Calculated properties

PET-MAD-S 1.6+D3(BJ) (machine-learned potential) run on InAlSb2 (space group P-4m2, #115), Ge_Sb, 1 in 16 finished: energy of substitution = 0.68 eV
DFT (PBE) run on Si8C7Ge (space group Pm, #6), In_Si (site 1 of 8), 1 in 16 finished: energy of substitution = 1.01 eV
rVV10 run on WMoO6 (space group P4mm, #99), Nb_W, 1 in 4 (remark: doubtful: it includes the strain energy of another functional's geometry) finished: energy of substitution = 0.42 eV
DFT (PBE) run on Fe4PtNi3 (space group Cmmm, #65), Zn_Pt, 1 in 4 finished: energy of substitution = 0.53 eV
DFT-LDA run on Ge2As2Te5 (space group P-3m1, #164), Bi_Te (next to 6 Ge), 1 in 20 (remark: doubtful: it includes the strain energy of another functional's geometry) finished: energy of substitution = 0.78 eV
DFT-LDA run on CoNiSi4 (space group R-3m, #166), Ge_Si (10-fold site), 1 in 16 (remark: doubtful: it includes the strain energy of another functional's geometry) finished: energy of substitution = 0.82 eV
DFT (PBEsol) run on GeTiO4 (space group Cmmm), Sc substituting for Ti, 1 in 4 (remark: doubtful: it includes the strain energy of another functional's geometry) finished: energy of substitution = 1.21 eV
revPBE run on wurtzite ZnS (space group P63mc), P substituting for S, 1 in 18 finished: energy of substitution = 2.54 eV